Simulation summary

PBEsol predicts that V3In2MgAgO12 in C2/c has a formation enthalpy of -2.07 eV/atom.
r2SCAN predicts that a (211) slab of CoFeSc in Imma has an electron work function of 3.69 eV.